Calculated properties

We ran r2SCAN+rVV10 on Ag2MnTe3 in C2/c and found that its Fermi-level density of states g(EF) in the presence of SOC is 0.32 per eV per atom. We ran r2SCAN on Sc2HfPt2 in P4/mbm and found that its Fermi-level density of states g(EF) in the presence of SOC is 0.95 per eV per atom and its E_coh (SOC) is 5.87 eV/atom. When Ta2GeB in P6_3/mmc, hexagonal is calculated with r2SCAN, the Fermi-level density of states g(EF) in the presence of SOC is 0.42 per eV per atom. We ran r2SCAN on MnRhCuAu in I-4m2 and found that its Fermi-level density of states g(EF) in the presence of SOC is 0.57 per eV per atom.